Computed values

amorphous SiO2 with 4.1 OH per 100 Å² of surface, reaction O-H* + AlH3(NMe3) → O-AlH2(NMe3)* + H2 (AlH3(NMe3) = trihydrido(trimethylamine)aluminium) at a full inhibitor layer of (dimethylamino)trimethylsilane (bound by SiMe3(NMe2) + H* → SiC3H9* + C2H7N; 2.8 per nm²), less one molecule per cell,, 1.45 nm² cell; r²SCAN+rVV10 (remark: one patch of a glass that a learned potential made; the slab has a lower form); transition-state H–H distance between the reacting atoms: 0.98 Å; shorter active Al-O distance in the transition state: 2.07 Å; longer of the two reacting Al-O distances at the TS: 2.49 Å; O–H distance between the reacting atoms in the transition state: 1.23 Å; Al–H distance between the reacting atoms in the transition state: 1.77 Å